Computed values

Within HSE06, an Al(Hf)-Si(Hf) pair in ferroelectric orthorhombic hafnium dioxide (charge 0, spin 1/2, about C1 symmetry, nucleus: Hf with 7 O at 2.04 to 2.25 Å, 2.25 Å from the atom with the most spin) (remark: a lower, rearranged state exists; the electron may be partly the host's own; the isotropic part lacks core polarization) is found to have a ¹⁷⁷Hf Fermi contact hyperfine interaction of -13.6 MHz and a ¹⁷⁷Hf anisotropic hyperfine parameter b (A∥ = a + 2b) of -0.54 MHz.

An Al(Zr)-C(O) pair in HfZrO4 (hafnium zirconate) (Pc) (polar orthorhombic phase, Hf and Zr in alternate (001) planes, charge 0, spin 1/2, on the O site with 1 Hf and 2 Zr at a mean 2.11 Å, about C1 symmetry, nucleus: Hf with 7 O at 2.09 to 2.24 Å, 3.11 Å from the atom with the most spin) was studied in HSE06 (remark: the isotropic part lacks core polarization), where its ¹⁷⁷Hf Fermi contact hyperfine interaction equals 21.4 MHz and its ¹⁷⁷Hf anisotropic hyperfine parameter b (A∥ = a + 2b) equals 1.26 MHz.